First-principles data

Pd4Al (P213), Ni substituting for Pd (site 1 of 2), 6.25% Ni by LDA => density of states within about 0.4 eV of the Fermi level 0.769 states/eV per atom